First-principles data

Compound; Symmetry; Case; Theory; Remark; Result
Fe₂CoAl; P4/mmm; -; PET-OMat-S (machine-learned potential); -; "elastic constant C44 96.82 GPa; Poisson's ratio (Hill average) 0.384"
TiCl4; P2/c; -; PBE+D3(BJ); doubtful; hole mass (harmonic mean over directions) 1.315 m_e
Zn₂HfGeO₆; R3; -; PBE0@PBE; -; computed band gap 5.7 eV
LaSbAl₂O₆; R3; -; PBE; -; mean electron mass 0.54 electron masses
SiGe; Imm2; +1% biaxial strain in the (001) plane; PBE; -; volume 22 Å³ per atom
CuCd; Pm3̄m; +1% biaxial strain in the (001) plane; LAK; -; volume 17 Å³ per atom
Ga₃Al₃Sb₃Bi₂As; Cm; at 6 GPa; HSE06; -; computed band gap 1.1 eV
InGaAlP₃; P3m1; -2.25% uniaxial strain along [1-100]; PBE; -; "lattice constant a 3.939 Å; lattice constant c 9.846 Å; density 3.765 g/cm³; mean distance to the nearest neighbour 2.400 Å; shortest distance from P to its first shell of neighbours 2.372 Å; longest distance from P to its first shell of neighbours 2.574 Å"
H₁₂CuSnN₂O₆; P1̄; +3% biaxial strain in the (100) plane, other dimensions held; PBEsol+D3; -; largest spin moment on one atom 0.573 μB
Ba₂BiTaO₆; R3̄; +1.6% biaxial strain in the (10-10) plane; PBE; doubtful: the cells may differ in a second way, such as a distortion that only some of them made, so their differences needn't come from the stated change; volume 16 Å³ per atom
Sr₂TiHfO₆; I4/m; -; PBEsol; -; volume 13 Å³ per atom
MgZnO2; P3m1; -1% biaxial strain in the (0001) plane; rigid-ion Morse (force field); -; volume 12 Å³ per atom
Mg₂ZrHfO₆; P4/mmm; -; PBE; -; lowest optical phonon at the zone centre (negative if imaginary) -298.8 cm⁻¹
Ag₃Cu₃AlSn; Pm; +2.4% biaxial strain in the (001) plane; r2SCAN; -; "lattice constant a 4.916 Å; lattice constant b 4.518 Å; lattice constant c 5.695 Å; density 8.666 g/cm³; mean distance to the nearest neighbour 2.672 Å; shortest distance from Ag to its first shell of neighbours 2.707 Å"
SiS2-type BeCl₂; -; -; HSE03; -; computed band gap 7.6 eV
Sn₂GeSiO₈; Cmmm; -; PBEsol; -; longest distance from Ge to its first shell of neighbours 1.962 Å
Al₂InGaSe₆; P3̄m1; -; PET-MAD-S 1.6 (machine-learned potential); -; "shear modulus (Hill average) 16.65 GPa; Young's modulus (Hill average) 43.20 GPa; elastic constant C11 79.21 GPa; elastic constant C12 38.54 GPa; elastic constant C13 19.04 GPa; elastic constant C33 38.75 GPa"
PbAg₂O₂; I4₁/amd; -; PBEsol; -; mean electron mass 0.29 electron masses
Sc₂GaN₃; I4/mmm; -; r2SCAN; -; mean electron mass 0.30 electron masses
ZrTi₃Si₂Ge₂; Pm; at 4 GPa; r2SCAN; -; "longest distance from Si to its first shell of neighbours 2.804 Å; change in volume -2.636 %"
HgZnS2; Cm; -; PBEsol+D3(BJ); -; computed band gap 0.7 eV
YF₃; Pm3̄m; -; PBE; -; computed band gap 7.2 eV
Cr₂Tl; I4/mmm; -3% biaxial strain in the (001) plane; PET-MAD-S 1.6 (machine-learned potential); -; lowest optical phonon at the zone centre (negative if imaginary) 60.04 cm⁻¹
WCrB₈; C2/m; -4.5% biaxial strain in the (100) plane; PET-OMat-S (machine-learned potential); -; volume 7 Å³ per atom